{"compound": "amorphous In-Ga-Zn oxide (In:Ga:Zn = 3:2:1)", "system": "In atom (bonded to 5 O; to 6 O without the defect; 2.43 Å from the defect) at an O vacancy (charge 0; the missing O was bonded to 2 In, 1 Ga and 1 Zn; nearest metals In at 1.7 Å, Ga at 1.8 Å, Zn at 2.2 Å, In at 2.4 Å and In at 3.4 Å)", "method": "HSE06 on r²SCAN geometries", "remark": "such values missed their lab check, which had only other elements; a learned potential made the glass", "¹¹⁵In NQCC (C_Q) [MHz]": -279}
{"compound": "amorphous In-Ga-Zn-O (In:Ga:Zn = 4:1:1)", "system": "In atom (bonded to 5 O and 1 H; to 6 O without the defect; 1.89 Å from the defect) at an O vacancy with one H 4.1 Å away (charge -1; as H on metal; the missing O was bonded to 3 In and 1 Ga; the metals nearest to the vacant site are In at 1.6 Å, In at 1.7 Å, In at 2.5 Å, In at 3.3 Å and In at 3.4 Å)", "method": "LAK on r²SCAN geometries", "remark": "such values missed their lab check, which had only other elements; a learned potential made the glass; it may ionize in a larger cell; metals trap two of the electrons, and in HSE06 such forms are almost never as stable as charge +1", "¹¹⁵In NQCC (C_Q) [MHz]": 122}
{"compound": "amorphous In-Ga-Zn-O (In:Ga:Zn = 10:1:1)", "system": "In atom (bonded to 5 O at 2.04 to 2.19 Å), quenched sample no. 7, free of defects", "method": "r²SCAN with semicore states", "remark": "such values missed their lab check, which had only other elements; a learned potential made the glass", "¹¹⁵In NQCC (C_Q) [MHz]": 314}
{"compound": "amorphous In-Ga-Zn-O (In:Ga:Zn = 1:2:1)", "system": "In atom (bonded to 6 O; to 5 O without the defect; 3.60 Å from the defect) at an O vacancy holding one H (charge +1; as H on metal; the missing O was bonded to 1 In and 2 Ga; nearest metals Ga at 1.9 Å, In at 2.1 Å, Ga at 2.4 Å, Zn at 2.8 Å and In at 3.6 Å)", "method": "DFT (r2SCAN)", "remark": "such values missed their lab check, which had only other elements; a learned potential made the glass", "¹¹⁵In NQCC (C_Q) [MHz]": 344, "EFG asymmetry parameter η": 0.21}
{"compound": "amorphous indium gallium oxide with an atomic In:Ga ratio of 3:1", "system": "In atom (bonded to 5 O; to 6 O without the defect; 2.52 Å from the defect) at an O vacancy (charge +2; the missing O was bonded to 3 In and 1 Ga; nearest metals In at 2.2 Å, Ga at 2.2 Å, In at 2.3 Å, In at 2.5 Å and In at 3.3 Å)", "method": "DFT (r2SCAN)", "remark": "such values missed their lab check, which had only other elements; a learned potential made the glass; the structure isn't a minimum in HSE06", "¹¹⁵In NQCC (C_Q) [MHz]": 330, "EFG asymmetry parameter η": 0.39}
{"compound": "amorphous In-Ga-Zn-O (In:Ga:Zn = 5:1:3)", "system": "In atom (bonded to 6 O; 3.67 Å from the defect) at an O vacancy (charge 0; the missing O was bonded to 2 In and 2 Zn; nearest metals Zn at 1.5 Å, In at 1.9 Å, In at 2.0 Å, Zn at 2.9 Å and Zn at 3.5 Å)", "method": "DFT (r2SCAN)", "remark": "such values missed their lab check, which had only other elements; a learned potential made the glass; the structure isn't a minimum in HSE06", "¹¹⁵In NQCC (C_Q) [MHz]": -239, "EFG asymmetry parameter η": 0.50}
{"compound": "amorphous indium zinc oxide with an atomic In:Zn ratio of 1:5", "system": "In atom (bonded to 5 O; to 6 O without the defect; 2.49 Å from the defect) at an O vacancy (charge +2; the missing O was bonded to 2 In and 2 Zn; nearest metals In at 2.4 Å, In at 2.5 Å, Zn at 2.6 Å, Zn at 2.6 Å and Zn at 3.4 Å)", "method": "HSE06 on r²SCAN geometries", "remark": "such values missed their lab check, which had only other elements; a learned potential made the glass", "¹¹⁵In NQCC (C_Q) [MHz]": -265}
{"compound": "amorphous indium zinc oxide with an atomic In:Zn ratio of 2:1", "system": "In atom (bonded to 6 O; 3.96 Å from the defect) at an O vacancy (charge +2; the missing O was bonded to 3 In; nearest metals In at 2.1 Å, In at 2.5 Å, In at 2.8 Å, Zn at 3.0 Å and Zn at 3.3 Å)", "method": "LAK on r²SCAN geometries", "remark": "such values missed their lab check, which had only other elements; a learned potential made the glass; includes a lasting rearrangement of the glass", "¹¹⁵In NQCC (C_Q) [MHz]": 303}
{"compound": "amorphous In-Ga-Zn-O (In:Ga:Zn = 2:3:1)", "system": "In atom (bonded to 6 O at 2.12 to 2.31 Å), quenched sample no. 4, free of defects", "method": "r²SCAN with semicore states", "remark": "such values missed their lab check, which had only other elements; a learned potential made the glass; the sign means little, as η is near 1", "¹¹⁵In NQCC (C_Q) [MHz]": -149}
{"compound": "glassy In2O3", "system": "In atom (bonded to 5 O; to 6 O without the defect; 2.36 Å from the defect) at an O vacancy holding two H (charge +2; as one H on metal and a hydroxyl; the missing O was bonded to 4 In; nearest metals In at 2.1 Å, In at 2.1 Å, In at 2.4 Å, In at 2.6 Å and In at 3.5 Å)", "method": "LAK on r²SCAN geometries", "remark": "such values missed their lab check, which had only other elements; a learned potential made the glass", "¹¹⁵In NQCC (C_Q) [MHz]": 128}
{"compound": "amorphous In-Ga oxide (In:Ga = 1:2)", "system": "In atom (bonded to 5 O at 2.02 to 2.28 Å), defect-free, quenched sample 6", "method": "r²SCAN with semicore states", "remark": "such values missed their lab check, which had only other elements; a learned potential made the glass", "¹¹⁵In NQCC (C_Q) [MHz]": 371}
{"compound": "amorphous In-Ga-Zn-O (In:Ga:Zn = 5:1:6)", "system": "In atom (bonded to 6 O; 3.92 Å from the defect) at an O vacancy holding two H (charge +2; as one H on metal and a hydroxyl; the missing O was bonded to 4 Zn; nearest metals Zn at 1.9 Å, Zn at 1.9 Å, Zn at 2.0 Å, Zn at 2.0 Å and Ga at 3.6 Å)", "method": "HSE06 on r²SCAN geometries", "remark": "such values missed their lab check, which had only other elements; a learned potential made the glass", "¹¹⁵In NQCC (C_Q) [MHz]": 238}